Simulation summary

Compound; System; Method; Remark; Thermochemical threshold at 0 K [eV]
gas-phase dissociative electron attachment e⁻ + GeMe3Br → GeMe3 + Br⁻; -; B2GP-PLYP-D3(BJ)//ωB97X-D3(BJ); not checked against measurements; 0.66
dissociative electron attachment to gas-phase Ru(CO)3 producing Ru(CO)2⁻ and CO; -; r2SCAN-D4//ωB97X-D3(BJ); not checked against measurements; 0.41
CrO2(OH)⁺ + OH + 2e⁻ channel in electron ionization of gas-phase CrO2(OH)2; -; B2GP-PLYP-D3(BJ)//ωB97X-D3(BJ); not checked against measurements; 13.37
gas-phase ion-pair formation e⁻ + Ru(dmae) → Ru⁻ + dmae⁺ (rearranged) + e⁻; dmae: 2-dimethylaminoethoxo; B2GP-PLYP-D3(BJ)//ωB97X-D3(BJ); "not checked against measurements; a ground state's spin is unsure; spin-contaminated; an atom's spin-orbit lowering may be too small"; 7.21
the gas-phase ion-pair formation e⁻ + Zn(iBu) → Zn⁺ + iBu⁻ + e⁻; -; B2GP-PLYP-D3(BJ)//ωB97X-D3(BJ); not checked against measurements; 9.83
gas-phase DEA reaction VH3 + e⁻ → VH2⁻ + H; -; B2GP-PLYP-D3(BJ)//ωB97X-D3(BJ); not checked against measurements; 1.46
the gas-phase dissociative electron attachment e⁻ + BCl3 → BCl2⁻ + Cl; -; CCSD(T)//ωB97X-D3(BJ); not checked against measurements; 3.61
the gas-phase dissociative electron attachment e⁻ + MoFCl3 → MoFCl2⁻ + Cl; -; B2GP-PLYP-D3(BJ)//ωB97X-D3(BJ); not checked against measurements; 1.35
gas-phase ion-pair formation e⁻ + RuMe(CO) → Ru(CO)⁺ + CH3⁻ + e⁻; -; B2GP-PLYP-D3(BJ)//ωB97X-D3(BJ); not checked against measurements; 10.05
ion-pair production in the gas phase (e + SnCl(OH)2 → SnCl(OH)⁺ + OH⁻ + e); -; B2GP-PLYP-D3(BJ)//ωB97X-D3(BJ); not checked against measurements; 9.75
electron ionization of gaseous BaS with loss of a neutral sulfur atom to leave Ba⁺ + 2e⁻; -; PBE0-D3(BJ)//ωB97X-D3(BJ); not checked against measurements; 9.74
gas-phase dissociative electron attachment e⁻ + Rh(Me-amd)(CO) → Rh(CO) + Me-amd⁻; Me-amd: N,N'-dimethylacetamidinato; ωB97M-V//ωB97X-D3(BJ); not checked against measurements; 1.34
gas-phase DEA reaction SiF(OSiH3) + e⁻ → Si(OSiH3)⁻ + F; -; PBE0-D3(BJ)//ωB97X-D3(BJ); not checked against measurements; 5.47
gas-phase dissociative electron attachment e⁻ + MoCp2Br → MoCpBr⁻ + Cp; -; ωB97M-V//ωB97X-D3(BJ); not checked against measurements; 2.69
loss of O⁻ from Si(O)H2 on gas-phase electron attachment to leave neutral SiH2; -; r2SCAN-D4//ωB97X-D3(BJ); not checked against measurements; 4.95
gas-phase DEA reaction AuCl(PF3) + e⁻ → Au(PF3)⁻ + Cl; -; r2SCAN-D4//ωB97X-D3(BJ); not checked against measurements; 2.45
gas-phase dissociative ionization e⁻ + AlH(NEtMe2) → Al(NEtMe2)⁺ + H + 2 e⁻; -; ωB97M-V//ωB97X-D3(BJ); not checked against measurements; 7.57
gas-phase dissociative ionization e⁻ + SiH2(OSiMe3) → SiH(OSiMe3) + H⁺ + 2 e⁻; -; ωB97M-V//ωB97X-D3(BJ); not checked against measurements; 15.73
gas-phase reaction e + LaH2(OH) → LaH(OH) + H⁺ + 2e; -; ωB97M-V//ωB97X-D3(BJ); not checked against measurements; 16.41
dissociative electron attachment to gas-phase NbCl5(PH3) producing NbCl5⁻ and PH3; -; PBE0-D3(BJ)//ωB97X-D3(BJ); not checked against measurements; -2.53
gas-phase dissociative electron attachment e⁻ + GaMe(NH3) → Ga(NH3)⁻ (as loosely held pieces) + CH3; -; PBE0-D3(BJ)//ωB97X-D3(BJ); not checked against measurements; 2.38
gas-phase negative-ion formation process SnF + e⁻ → F + Sn⁻; -; ωB97M-V//ωB97X-D3(BJ); not checked against measurements; 3.81
gas-phase reaction e + SnHCl → SnH + Cl⁺ + 2e; -; ωB97M-V//ωB97X-D3(BJ); not checked against measurements; 16.83
gas-phase ion-pair dissociation e⁻ + TeOBr → TeBr⁺ + O⁻ + e⁻; -; CCSD(T)//ωB97X-D3(BJ); not checked against measurements; 10.83